DFT results

hydroxylated m-HfO₂(1̄11) (2.3 terminal OH/nm², 2.3 bridging OH/nm²), reaction Ru(tmm)(CO)3 → RuC7H6O3* (in which the surface's O-H bond parts; Ru(tmm)(CO)3 = tricarbonyl(trimethylenemethane)ruthenium), 10 Pa gas pressure, 1.31 nm² cell / transition-state theory on r2SCAN+rVV10 (remark: this method missed its lab check on sticking probabilities; the product can fall back, so it assumes a further step that takes 1 s) / log10 of the net turnover frequency in s⁻¹ at 150 °C, neglecting competing reactions: -3.6 / log10 of the net turnover frequency in s⁻¹ at 250 °C, neglecting competing reactions: -5.9 / log10 of the net turnover frequency in s⁻¹ at 350 °C, neglecting competing reactions: -7.4 / log10 of the net turnover frequency in s⁻¹ at 450 °C, neglecting competing reactions: -8.4
bare copper(111), bis(ethylcyclopentadienyl)ruthenium adsorbed on a full inhibitor layer of imidazole (bound by imidazole → C3H3N2* + ½ H2; 6.1 per nm²), less one molecule per cell,, 10 Pa gas pressure, 1.48 nm² cell / transition-state theory on optB88-vdW//r2SCAN+rVV10 (remark: not checked against measurements; with estimated vibrations) / base-10 logarithm of the equilibrium fractional coverage of the intact adsorbate at 250 °C, without reactions: -6.8
TiN(111), with a full layer of F in the places of the next N, tetrakis(dimethylamido)hafnium adsorbed, 0.93 nm² cell, gas at 10 Pa / transition-state theory on rev-vdW-DF2//r2SCAN+rVV10 (remark: not checked against measurements) / base-10 logarithm of the equilibrium fractional coverage of the intact adsorbate at 250 °C, without reactions: -11.4
a-SiO₂ with an OH site density of 4.1 sites/nm², reaction O-[C3H9Si]* + Ir(MeCp)(chd) → O-Ir(chd)* + [C3H9Si]MeCp (Ir(MeCp)(chd) = (1,3-cyclohexadiene)(methylcyclopentadienyl)iridium) at a full inhibitor layer of (dimethylamino)trimethylsilane (bound by SiMe3(NMe2) + H* → SiC3H9* + C2H7N; 2.8 per nm²), 10 Pa gas pressure, 1.45 nm² cell / transition-state theory on HSE06-D3(BJ)//r2SCAN+rVV10 (remark: not checked against measurements; from a constrained structure, not a true saddle; one patch of a glass that a learned potential made; the final products' energy is unknown; the slab has a lower form; with estimated vibrations) / log10 of the net turnover frequency in s⁻¹ at 150 °C, neglecting competing reactions: -49.8 / log10 of the net turnover frequency in s⁻¹ at 250 °C, neglecting competing reactions: -40.6 / log10 of the net turnover frequency in s⁻¹ at 350 °C, neglecting competing reactions: -34.3
bare tungsten(110), reaction AlCl3 → AlCl2* + Cl* at a full inhibitor layer of aniline (bound by aniline → C6H6N* + ½ H2; 2.7 per nm²), 10 Pa gas pressure, 1.48 nm² cell / transition-state theory on r2SCAN+rVV10 (remark: not checked against measurements; the inhibitors move aside, over an unknown barrier; with estimated vibrations) / log10 of the pre-exponential factor for the reaction from the adsorbed state in s⁻¹ at 250 °C: 13.1 / lg(k/s⁻¹) for the reaction starting from the adsorbed state, 250 °C: 3.7
bare Ru(0001), reaction C3H7O* + H2 → iPrOH + H* at a full inhibitor layer of isopropanol (bound by iPrOH → C3H7O* + ½ H2; 3.8 per nm²), 1.57 nm² cell / optB88-vdW//r2SCAN+rVV10 (remark: r2SCAN+rVV10 missed its lab check on layers' densities and losses; a lower path may exist) / ETS relative to the separated reactants: 0.36 eV
bare molybdenum(110), (cyclopentadienyl)indium adsorbed on a full inhibitor layer of butanethiol (bound by BuSH → C4H9S* + ½ H2; 5.9 per nm²), less one molecule per cell,, lateral cell area: 1.54 nm² / optB88-vdW//r2SCAN+rVV10 (remark: not checked against measurements) / adsorption energy for molecular (undissociated) adsorption, negative if favourable: -0.46 eV
amorphous Si3N4 with 4.3 NH2 and 4.3 NH per nm², reaction N-H* + Ru(EtCp)2 → N-Ru(EtCp)* + EtCpH (Ru(EtCp)2 = bis(ethylcyclopentadienyl)ruthenium) at a full inhibitor layer of pinacolborane (bound by HBpin + H* → BC6H12O2* + H2; 1.7 per nm²), less one molecule per cell,, 1.16 nm² cell, gas at 10 Pa / transition-state theory on optB88-vdW//r2SCAN+rVV10 (remark: not checked against measurements; its edge-sharing tetrahedra may be unusually reactive; one patch of a glass that a learned potential made; the slab has a lower form; with estimated vibrations) / Arrhenius parameter Ea for the rate constant from the adsorbed state at 250 °C: 2.20 eV / lg(k/s⁻¹) for the reaction starting from the adsorbed state, 250 °C: -8.3 / log10 of the reverse rate constant in s⁻¹ at 250 °C: 10.6 / Ea for desorption of the gaseous product (Arrhenius, 250 °C): 1.15 eV / decadic logarithm of the rate constant for release of the gaseous product from the surface in s⁻¹ at 250 °C: 7.4 / log10 of the reactive uptake coefficient at 250 °C: -16.5